Formula  Space group  Theory  Result
NbW2Cu2Al4  #12  r²SCAN  average bond length from W to its 14 closest atoms 2.815 Å; average bond length from Nb to its 14 closest atoms 2.843 Å
RuW3Ni2Cu2Al8  #69  r²SCAN  average bond length from W to its 14 closest atoms 2.814 Å